{"compound": "isolated Al adatom at the B-type step (triangular microfacet) on Co(0001)", "method": "RPBE", "d(Co)_min at the bottom of the step [Å]": 2.48, "Bader atomic charge at the step foot [e]": 0.91, "magnitude of the Hirshfeld spin moment at the step's foot [μB]": 0.12}